BaCr3(P2O7)2 (space group P21/c), temperature: 600
functional: Boltzmann equation in r2SCAN+U
average frequency-normalised phonon broadening at 600 K from r2SCAN+U Boltzmann transport calculations: 6.14 %
coherence fraction κC/κL at 600 K (r2SCAN+U, BTE): 60.34 %